First-principles data

formula  symmetry  method  result
scandium indium gallium oxide ScIn2GaO6  P-6m2, No. 187  MACE-MPA-0 (machine-learned potential)  elastic constant C44 73.93 GPa; Poisson's ratio (Hill average) 0.317; longitudinal speed of sound in a polycrystal 6.388 km/s; transverse speed of sound in a polycrystal 3.309 km/s; elastic Debye temperature 473.5 K
Li2NbOsSe6  R3  SevenNet-0 (machine-learned potential)  elastic constant C44 5.57 GPa